First-principles data

a-InGaZnO4 (cooling rate 3 K/ps), In atom (bonded to 6 O; 3.85 Å from the defect) at interstitial H (charge +1; as a hydroxyl; nearest metals Zn at 2.6 Å, Ga at 2.6 Å, Zn at 2.7 Å, In at 2.8 Å and In at 3.2 Å); LAK on r2SCAN geometries (remark: such values missed their lab check, which had only other elements; a learned potential made the glass; includes a lasting rearrangement of the glass); quadrupole coupling C_Q of ¹¹⁵In 266 MHz